DFT results

the (10-10) hexagonal Ca3STe2 surface (P6_3/mmc, #194) (7.3 Å film) was studied in DFT-HSE06 (remark: doubtful: the cells may differ in a second way, such as a distortion that only some of them made, so their differences needn't come from the stated change), where its VBM depth below vacuum equals 4.36 eV.
A neutral silicon vacancy in triclinic Sr3Pd3Si (P-1, #2) (28-atom cell, from the pure elements) was studied in DFT-HSE06 (remark: doubtful: it includes the strain energy of another functional's geometry), where its formation energy equals 1.80 eV.
Within DFT (LDA), the (110) orthorhombic Zr3GeO surface (Cmcm, #63) (13.4 Å film) is found to have an electron work function of 3.80 eV.
Within r2SCAN+SOC, monoclinic KSnH (P2_1/m, #11) is found to have an orientationally averaged effective hole mass (harmonic average) of 0.391 m₀.
Within DFT-PBEsol, a (10-10) film of Mg6MnGa2 (about 14 Å thick (on the ordered crystal's own axes), with Al for the outermost Ga) is found to have an electron work function of 3.91 eV.
the (010) orthorhombic Al2GaPAs2 surface (Imm2, #44) (11.9 Å film) was studied in DFT-r2SCAN, where its surface formation energy equals 0.89 J/m2.
Within DFT-PBEsol, the (10-10) hexagonal Ga3Bi surface (P6_3/mmc, #194) (11.4 Å film) (remark: doubtful) is found to have a surface formation energy of 0.37 J/m2.
Within DFT-r2SCAN, the (100) surface of Ta8Pt (I4/mmm) (4.8 Å film) is found to have an electron work function of 3.69 eV.
The (100) surface of Li2RuSnO6 (Pnn2) (7.4 Å film) was studied in DFT-PBEsol, where its N(E) within ~0.2 eV of EF equals 0.304 states/eV per atom, its degree of spin polarisation around EF equals -9.19 % and its highest spin magnetic moment among all atomic sites equals 1.471 μB.
Within r2SCAN+rVV10, trigonal SrSbAsO6 (P312, #149) is found to have a volume of 13.3 Å³/atom.
the (010) monoclinic Sr2Ag2ZrS5 surface (C2/m, #12) (7.7 Å film) was studied in DFT-HSE06, where its VBM depth below vacuum equals 6.05 eV.
Within DFT-r2SCAN, tetragonal UAsS (P4/nmm, #129) is found to have a formation enthalpy of -1.50 eV/atom.
CrZnSF5 (P1) was studied in DFT-HSE06, where its computed widest band gap in the vicinity of the Fermi level equals 2.939 eV, its computed energy separation between the highest filled and lowest empty states equals 2.939 eV and its highest spin magnetic moment among all atomic sites equals 2.572 μB.
Within DFT-HSE06, a neutral Rb interstitial in Rb2CdPb (Cmcm) (32-atom cell) is found to have a computed widest band gap in the vicinity of the Fermi level of 0.350 eV and a computed energy separation between the highest filled and lowest empty states of 0.000 eV.
Within LAK, a magnesium-on-platinum substitution in CaF2-type PtAl2 (1 in 8) (remark: doubtful: it includes the strain energy of another functional's geometry) is found to have a substitution energy of 4.25 eV.
Within rVV10, a chlorine-on-sulfur substitution in rhombohedral LaSAt (R-3m, #166) (1 in 8) is found to have a substitution energy of 0.56 eV.
Within DFT-PBEsol, the (10-11) rhombohedral CoNi2Al2 surface (R-3m, #166) (9.1 Å film) is found to have an electron work function of 4.41 eV.
Within DFT-HSE06, Ti substituting for Sc in ScPt2Zn3 (P6/mmm) (1 in 6) (remark: doubtful: it includes the strain energy of another functional's geometry) is found to have a substitution energy of 1.07 eV.
orthorhombic SrI2 (Pbca, #61) was studied in DFT-r2SCAN, where its formation enthalpy equals -2.11 eV/atom. In experiments on it, the formation enthalpy is -566.7 kJ/mol (298 K).
A neutral gold vacancy (site 2 of 4) in trigonal AuAgIn (P3m1, #156) (48-atom cell) was studied in DFT-PBEsol (remark: doubtful), where its N(E) within ~0.4 eV of EF equals 0.292 states/eV per atom.
Within DFT-r2SCAN, the (100) tetragonal UNCl surface (P4/nmm, #129) (15.3 Å film) is found to have a highest spin magnetic moment among all atomic sites of 2.052 μB.
A neutral Mg vacancy (site 1 of 4) in Mg7NiO8 (P4/mmm) (32-atom cell, from the pure elements) was studied in DFT-PBEsol (remark: doubtful), where its formation energy equals 6.49 eV.
L21 NbCo2Al was studied in PBEsol+DMFT, where its long-time d-shell moment in the paramagnet (maximum over sites) equals 0.547 μB and its maximum equal-time d-shell moment equals 1.706 μB.
Within DFT-HSE06, the (001) orthorhombic ScNbB3 surface (Cmcm, #63) (7.8 Å film) is found to have a N(E) within ~0.2 eV of EF of 0.331 states/eV per atom.